First-principles data

| crystal | space group | case | lab value | functional | remark | formation energy [eV/atom] |
|---|---|---|---|---|---|---|
| K4V5O12 | P-3m1 | - | - | PBE+U | - | -2.32 |
| TaVO5 | P2/m | - | - | r2SCAN | doubtful: it includes the strain energy of another functional's geometry | -2.70 |
| Cd2BiPTe6 | P31m | - | - | BLYP | doubtful: it includes the strain energy of another functional's geometry | 0.00 |
| MgScGaO4 | R3m | - | - | WC | doubtful: it includes the strain energy of another functional's geometry | -2.89 |
| GeSb2Se4 | - | 2D form | - | PBEsol | - | -0.22 |
| TiCoBi | F-43m | - | - | MACE-MPA-0 (machine-learned potential) | - | -0.32 |
| In4Al2As3Sb3 | P3m1 | - | - | PBEsol | - | -0.14 |
| ordered KInI0.5Cl0.5Br | P4mm | - | - | r2SCAN | - | -1.37 |
| CrVSe4 | Imma | - | - | PBE | - | -0.53 |
| Hg3SSeTe | P3m1 | - | - | PET-OMat-S (machine-learned potential) | - | -0.13 |
| CuCoS2 | R-3m | - | - | PBE | doubtful: it includes the strain energy of another functional's geometry | -0.30 |
| MnCuZnAl | P4mm | - | - | PBE | - | -0.14 |
| IrAgCuAl9 | P4mm | - | - | r2SCAN | doubtful: it includes the strain energy of another functional's geometry | -0.15 |
| ordered In0.5Al0.5Sb | P-4m2 | - | - | PBEsol | - | -0.09 |
| CSi5 | I-4m2 | - | - | PET-OMat-S (machine-learned potential) | - | 0.21 |
| Si3ZrO8 | Cmmm | - | - | PBEsol | - | -2.21 |
| Co8SiGe3 | P-6m2 | - | - | SevenNet-0 (machine-learned potential) | - | -0.21 |
| TaVW2 | Pmmm | - | - | vdW-DF | - | -0.06 |
| ordered MoS1.5Te0.5 | P3m1 | - | - | PET-OMat-S (machine-learned potential) | doubtful: it includes the strain energy of another functional's geometry | -0.66 |
| Cs3BrI2 | P4/mmm | - | - | LDA | - | -1.98 |
| cubic dititanium carbide | - | - | - | r2SCAN | - | -0.80 |
| CdZn3S4 | P3m1 | - | - | PET-OMat-S (machine-learned potential) | - | -0.75 |
| ordered Li3OCl0.5I0.5 | P4/mmm | - | - | PBE+D3(BJ) | - | -1.91 |
| MgCoAu | Amm2 | - | - | r2SCAN | doubtful: it includes the strain energy of another functional's geometry | -0.04 |
| Sc2Ge2Se5 | P-3m1 | - | - | r2SCAN+rVV10 | - | -1.12 |
| VZr2N3 | P-3m1 | - | - | LAK | doubtful: it includes the strain energy of another functional's geometry | -1.52 |
| VHfCN | R3m | - | - | SevenNet-l3i5 (machine-learned potential) | - | -1.08 |
| CoFe2VO6 | P-1 | - | - | PBE+U | - | -1.75 |
| ordered Mg0.5Zn0.5Al2O4 | F-43m | - | - | revPBE | doubtful: it includes the strain energy of another functional's geometry | -2.66 |
| GaS (gallium(II) sulfide) | R-3m | - | GaS (P63/mmc): formation enthalpy -1.006 eV/atom (298 K) | PET-MAD-S 1.6 (machine-learned potential) | doubtful: it includes the strain energy of another functional's geometry | -0.80 |
| HfSi5C3Ge3 | P3m1 | - | - | PBE | doubtful: it includes the strain energy of another functional's geometry | 0.11 |
| LuYCo8C8 | P-4m2 | - | - | PBE | - | 0.14 |